Calculated properties

Crystal, Space group, Case, Theory, Remark, Result
gaseous Si(NMe2)2(OMe), -, name: bis(dimethylamido)(methoxo)silicon, binary-encounter-Bethe (BEB) theory on G0W0 levels//ωB97X-D3(BJ), not checked against measurements, total electron-impact ionization cross section at 50 eV 24.1 Å²; total electron-impact ionization cross section at 70 eV 25.5 Å²; total electron-impact ionization cross section at 100 eV 24.8 Å²; total electron-impact ionization cross section at 200 eV 19.7 Å²; total electron-impact ionization cross section at 500 eV 11.5 Å²; total electron-impact ionization cross section at 1000 eV 6.97 Å²
"SiF3-OSi(OH)3 + H2O Si-O bond-cleavage step in water with CH3COOH help, on a cluster model of SiO2", -, "3 added explicit waters, c(etchant) = 1 mol/L, associative path instead of the lowest path located", ωB97M-V/C-PCM//B3LYP-D4, this method missed its lab check, Gibbs energy barrier at 25 °C (largest rise from the reactants or any minimum reached first) 45.3 kJ/mol
amorphous In-Zn-O with In:Zn = 1:2, -, "H atom (neighbours Zn at 1.63 Å (which has 3 O), Zn at 1.69 Å (3 O), Zn at 2.20 Å (3 O); nearest O at 2.74 and 2.77 Å) at an O vacancy holding one H (charge -1; as H on metal; the missing O was bonded to 4 Zn; nearest metals Zn at 1.8 Å, Zn at 1.8 Å, Zn at 2.0 Å, Zn at 2.1 Å and Zn at 2.9 Å)", HSE06 on r²SCAN geometries, "such values missed their lab check, which had only other elements; a learned potential made the glass; it may ionize in a larger cell; metals trap two of the electrons, and in HSE06 such forms are almost never as stable as charge +1", quadrupole coupling C_Q of ²H 0.058 MHz; field-gradient asymmetry η 0.72
cubic rhodium metal, No. 225, "cleavage through a sheet of Nb on Rh sites in the (111) plane, 4.0 Nb atoms/nm² (1 per 4 primitive surface cells), charge-neutral supercell, cleaved between atomic layers 2.19 Å apart, Nb on the relaxed cleavage surface", r2SCAN meta-GGA, r2SCAN probably overstates the clean faces' magnetism, work function (of the face with Nb) 5.0 eV
clean RuO2(110) surface, -, "ordered monolayer of the carboxylic acid C7H6O2 (R-COOH → RCOO* + H*, R = phenyl, H* on a surface anion)", rev-vdW-DF2, "not checked against measurements; r2SCAN+rVV10's magnetism here may be an artefact; a small difference, which magnifies errors; at one density or more, without spin, though the layer may be magnetic", "reaction energy per added molecule (on going from 2.55 to 3.40 per nm², negative if favourable) -1.6 eV"
amorphous Ga-Zn-O with Ga:Zn = 5:1, -, "H atom (neighbours Ga at 1.55 Å (which has 3 O), Ga at 2.17 Å (3 O); nearest O at 2.43 and 2.49 Å; H at 2.13 Å) at an O vacancy holding two H (charge 0; as two H on metals; the missing O was bonded to 3 Ga; nearest metals Ga at 1.7 Å, Ga at 1.9 Å, Ga at 2.3 Å, Ga at 3.3 Å and Ga at 3.4 Å)", r2SCAN meta-GGA, "such values missed their lab check, which had only other elements; a learned potential made the glass", quadrupole coupling C_Q of ²H 0.080 MHz; field-gradient asymmetry η 0.19
"In2SeTe bilayer of GaSe-type layers in AbbA CbbC stacking, the lower layer Te-In-In-Se and the upper Se-In-In-Te from the bottom", -, "bottom-up stacking notation, uppercase anions", HSE06 on r²SCAN+rVV10 geometries, not checked against measurements, computed band gap 1.5 eV
OH-terminated α-cristobalite SiO2(101) with 4.9 single Si-OH groups per nm², -, "band of the symmetric Si-C stretch of CH3 bonded to Si (mixed with the symmetric Si-O stretch of O bonded to two Si; one mode per cell) at the reacting site before the step O-SiMe3* + InMe3 → O-InMe2* + SiMe4 (earlier: SiMe3(NMe2) binds at O-H and loses NMe2 as HNMe2), supercell cross-section 1.6 nm²", r²SCAN+rVV10, "not checked against measurements; less sure, as it couples to atoms that were held", "infrared intensity (per cell, field normal to the surface) 5.9 km/mol"